First-principles data

When Sb6Se4Te5 [C2/m] is calculated with HSE06+D3(BJ), the calculated E<sub>g</sub> (direct) is 0.167 eV.